Task: estimate the MS2 result for RbLi2SbBr6 (R-3, no. 148).
Answer: hole mass (harmonic mean over directions) 3.111 m_e

Task: estimate the MS-PBEl result for Cu2AgAl3O6 (C2/m, no. 12) (remark: doubtful).
Answer: hole mass (harmonic mean over directions) 3.951 m_e